Simulation summary

Compound  Symmetry  Theory  Mean distance from the Zn site to its 4 nearest neighbours [Å]
Zn4SSe2Te  Pm  PBE  2.506
ordered ZnS0.75Se0.25  Pm, no. 6  PBEsol  2.352
ordered ZnS0.25Se0.375Te0.375  Pm, no. 6  PBE  2.531
Zn7GeO8  Cm, no. 8  rev-vdW-DF2  2.106
Zn3HgS3Se  Pm  PBEsol  2.366
ZnGeO2  Cm, no. 8  rev-vdW-DF2  2.074
Zn2Cd3Sn3O8  C2  r2SCAN  2.023
ordered ZnS0.25Se0.25Te0.5  Cm, no. 8  PBEsol  2.512